Simulation summary

At the DFT (PBEsol) level, Pt3Au(001) (space group C2/c) (film thickness 4.6 Å) shows a specific surface energy of 1.62 J m⁻².

At the RPBE level, Pt2GeSi(100) (space group Pmn2_1) (film thickness 5.4 Å) (remark: doubtful: it includes the strain energy of another functional's geometry) shows a specific surface energy of 1.09 J m⁻².

According to revPBE, indium(0001) (space group P6_3/mmc) (film thickness 5.5 Å) (remark: doubtful: it includes the strain energy of another functional's geometry) has a specific surface energy of 0.27 J m⁻². In experiments on In (I4/mmm), the mean surface energy is 0.63 J/m² (generally measured just below melting point).

At the DFT (PBEsol) level, TiMo(010) (space group Cmmm) (film thickness 14.0 Å) (remark: doubtful: it includes the strain energy of another functional's geometry) shows a specific surface energy of 2.51 J m⁻².

At the TPSS level, rock-salt silver chloride(001) (space group Fm-3m) (film thickness 10.9 Å) (remark: doubtful: it includes the strain energy of another functional's geometry) shows a specific surface energy of 0.10 J m⁻².

According to MACE-MPA-0 (machine-learned potential), α-cristobalite silica(001) (space group P4_32_12) (film thickness 5.3 Å) has a specific surface energy of 1.90 J m⁻². Experimentally, SiO2 (phase not stated) has a mean surface energy of 0.2577 J/m² (powder, filler surface in air, sum of dispersion and polar components, gravimetric wetting measurement).

According to r2SCAN meta-GGA, SnMgO2(010) (space group P2_1/m) (film thickness 7.0 Å) (remark: doubtful: it includes the strain energy of another functional's geometry) has a specific surface energy of 0.86 J m⁻².

At the DFT (PBEsol) level, the (100) surface of Hf2Pd (space group I4/mmm) (4.9 Å film) shows a specific surface energy of 2.29 J m⁻².

At the r2SCAN meta-GGA level, orthorhombic palladium monogermanide(001) (film thickness 12.4 Å) (remark: doubtful: it includes the strain energy of another functional's geometry) shows a specific surface energy of 1.34 J m⁻².

At the DFT (PBEsol) level, the (110) surface of Ti2PtAu (space group P4/mmm) (6.0 Å film) shows a specific surface energy of 1.89 J m⁻².

According to DFT-LDA, AlGaO3(0001) (space group R-3) (film thickness 17.7 Å) (remark: doubtful: it includes the strain energy of another functional's geometry) has a specific surface energy of 1.31 J m⁻².

At the PET-MAD-S 1.6 (machine-learned potential) level, Hf2Zr2N3(11-20) (space group R3m) (film thickness 4.8 Å) shows a specific surface energy of 2.50 J m⁻².

According to r2SCAN meta-GGA, the (110) surface of Hf3CN2 (space group I4/mmm) (11.4 Å film) has a specific surface energy of 1.74 J m⁻².

At the DFT (PBE) level, MgZnO2(010) (space group Cmmm) (film thickness 3.9 Å) (remark: doubtful: it includes the strain energy of another functional's geometry) shows a specific surface energy of 3.18 J m⁻².

According to WC, the (100) surface of MgCd4S4Te (space group I-4m2) (6.4 Å film) (remark: doubtful: it includes the strain energy of another functional's geometry) has a specific surface energy of 0.48 J m⁻².

At the PW91 level, AlB2N3(100) (space group I-4m2) (film thickness 5.4 Å) (remark: doubtful: it includes the strain energy of another functional's geometry) shows a specific surface energy of 0.51 J m⁻².

At the DFT (PBE) level, In2Hf2O7(010) (space group C2/m) (film thickness 13.5 Å) (remark: doubtful: it includes the strain energy of another functional's geometry) shows a specific surface energy of 0.86 J m⁻².

According to DFT-LDA, the (001) surface of clausthalite (lead selenide) (film thickness 18.3 Å) (remark: doubtful: it includes the strain energy of another functional's geometry) has a specific surface energy of 0.31 J m⁻².

According to MACE-MPA-0+D3(BJ) (machine-learned potential), aluminum monoxycarbide(11-20) (space group P-6m2) (film thickness 3.5 Å) has a specific surface energy of 1.63 J m⁻².

According to r2SCAN meta-GGA, nickel(II) sulfide(001) (space group Fm-3m) (film thickness 14.0 Å) (remark: doubtful: it includes the strain energy of another functional's geometry) has a specific surface energy of 0.50 J m⁻².

According to DFT (PBEsol), InAl2P3(010) (space group Imm2) (film thickness 17.8 Å) has a specific surface energy of 0.99 J m⁻².

At the DFT (PBE) level, the (010) surface of Ge2SiN4 (space group P21/m) (4.5 Å film) (remark: doubtful: it includes the strain energy of another functional's geometry) shows a specific surface energy of 2.23 J m⁻².

At the PET-MAD-S 1.6 (machine-learned potential) level, Ca2SbCl(11-20) (space group P3m1) (film thickness 4.6 Å) shows a specific surface energy of 0.45 J m⁻².

According to DFT (PBEsol), RuRhAl2(110) (space group P4/mmm) (film thickness 6.3 Å) has a specific surface energy of 2.46 J m⁻².

At the RPBE level, L12 Pt3Mn(111) (space group Pm-3m) (film thickness 6.8 Å) (remark: doubtful: it includes the strain energy of another functional's geometry) shows a specific surface energy of 1.41 J m⁻².

At the r2SCAN meta-GGA level, the (100) surface of MnP-type PdSi (space group Pnma) (11.1 Å film) (remark: doubtful: it includes the strain energy of another functional's geometry) shows a specific surface energy of 1.66 J m⁻².

At the PBE+D3(BJ)+U level, Mg2ZnO3(001) (space group Immm) (film thickness 18.2 Å) (remark: doubtful: it includes the strain energy of another functional's geometry) shows a specific surface energy of 2.47 J m⁻².

According to PET-OMat-S (machine-learned potential), the (110) surface of TiTaRu2 (space group P4/mmm) (4.3 Å film) has a specific surface energy of 2.20 J m⁻².

According to DFT (PBEsol), the (100) surface of Nb2CN (space group Imm2) (9.0 Å film) (remark: doubtful: it includes the strain energy of another functional's geometry) has a specific surface energy of 3.08 J m⁻².

According to revPBE, CsCl-type SiRu(110) (space group Pm-3m) (film thickness 10.3 Å) (remark: doubtful: it includes the strain energy of another functional's geometry) has a specific surface energy of 1.43 J m⁻².

According to DFT (PBEsol), SrZn2Si2(010) (space group Imm2) (film thickness 6.6 Å) has a specific surface energy of 0.98 J m⁻².

At the DFT (PBEsol) level, InScO3(11-20) (space group P3m1) (film thickness 6.7 Å) shows a specific surface energy of 1.41 J m⁻².